Computed values

3C-SiC (space group F-43m), Cd_Si center, in the q = -2 charge state by HSE06 (partly with r2SCAN force constants) + T-matrix (remark: not checked against measurements; the defect's scattering is probably a little low; a charged defect's resonance can depend on the cell's size; from a small supercell, whose images affect the defect strongly) => f_res,min from the phonon scattering phase shifts, sharp or broad resonance 4.1 THz
zinc-blende Ge₀.₅Si₀.₅, Cd_Si center, ordered model, q = -2 by r2SCAN + T-matrix (remark: not checked against measurements; the real, disordered material conducts heat much less well) => f_res,min from the phonon scattering phase shifts, sharp or broad resonance 1.8 THz
wurtzite AlN (space group P63mc), interstitial Fe, charge +2 by HSE06 (partly with r2SCAN force constants) + T-matrix (remark: not checked against measurements; the defect's scattering is probably a little low; a charged defect's resonance can depend on the cell's size) => f_res,min from the phonon scattering phase shifts, sharp or broad resonance 7.0 THz
InAs, Bi_As center, neutral charge state by PBEsol (partly with r2SCAN force constants) + T-matrix (remark: not checked against measurements; the host's gap nearly or wholly closes in this functional) => f_res,min from the phonon scattering phase shifts, sharp or broad resonance 1.1 THz
c-BP, Cr_B center, charge q = 0, 2S = 3 by r2SCAN + T-matrix (remark: not checked against measurements; leaves out scattering by the defect's spin or reorientation; rough, as its electronic state depends on the k-points) => f_res,min from the phonon scattering phase shifts, sharp or broad resonance 2.2 THz
rutile SnO₂, W_Sn center, in the q = +2 charge state by HSE06 (partly with r2SCAN force constants) + T-matrix (remark: not checked against measurements; the defect's scattering is probably a little low; a charged defect's resonance can depend on the cell's size; the change in the bonds probably reaches beyond the atoms calculated) => f_res,min from the phonon scattering phase shifts, sharp or broad resonance 2.2 THz
BN (space group F-43m), Fᵢ center, in the q = -1 charge state by PBEsol (partly with r2SCAN force constants) + T-matrix (remark: not checked against measurements; the defect's scattering is probably a little low; a charged defect's resonance can depend on the cell's size) => f_res,min from the phonon scattering phase shifts, sharp or broad resonance 8.3 THz
alpha-Al₂O₃ (space group R-3c), H_O center, relaxed off-site H, interstitial–vacancy-like configuration, defect charge -1 by r2SCAN + T-matrix (remark: not checked against measurements; the defect's scattering is probably a little low; a charged defect's resonance can depend on the cell's size) => f_res,min from the phonon scattering phase shifts, sharp or broad resonance 4.0 THz
beta-Si3N4 (space group P63/m), K on Si's site, charge -3, K relaxed off the site, like an interstitial beside a vacancy by r2SCAN + T-matrix (remark: not checked against measurements; the defect's scattering is probably a little low; a charged defect's resonance can depend on the cell's size; this method makes the pure crystal's conductivity far too high; rough, as a distortion around the defect is nearly unstable) => f_res,min from the phonon scattering phase shifts, sharp or broad resonance 3.0 THz
diamond (C), Sc_C center, in the q = +1 charge state by HSE06 (partly with r2SCAN force constants) + T-matrix (remark: not checked against measurements; rough, as its electronic state depends on the k-points) => f_res,min from the phonon scattering phase shifts, sharp or broad resonance 4.3 THz
GaInZnO₄ (space group R3m), Sb_Zn center, ordered model, q = +3 by r2SCAN + T-matrix (remark: not checked against measurements; the defect's scattering is probably a little low; a charged defect's resonance can depend on the cell's size; the real, disordered material conducts heat much less well) => f_res,min from the phonon scattering phase shifts, sharp or broad resonance 2.4 THz
diamond cubic Si (space group Fd-3m), Cu on Si's site, charge -1 by HSE06 (partly with r2SCAN force constants) + T-matrix (remark: not checked against measurements; rough, as its electronic state depends on the k-points; the force constants are rough) => f_res,min from the phonon scattering phase shifts, sharp or broad resonance 2.3 THz